According to DFT (PBEsol), Zr_Ta^{0} in ZrTaC2 (space group R-3m, No. 166) (pure-element reservoirs, 28-atom supercell) has a formation energy of -0.33 eV.
At the RPBE level, a neutral H interstitial in BaTiO3 (space group Amm2) (30-atom cell, from the pure elements) (remark: doubtful: it includes the strain energy of another functional's geometry) shows a formation energy of 1.35 eV.